First-principles data

According to DFT (r2SCAN), Ca₂Ir₃Ge (R3̄m) has a CIELAB lightness of 86, a CIELAB a* of -2, a CIELAB b* (+ yellow, − blue) of 7 and a chroma in the CIE L*a*b* colour space of 7.
At the DFT (r2SCAN) level, Ag₄BiP₁₀ (R3m) shows a CIELAB lightness of 66, a CIELAB a* of 0.00, a CIELAB b* (+ yellow, − blue) of -3 and a chroma in the CIE L*a*b* colour space of 3.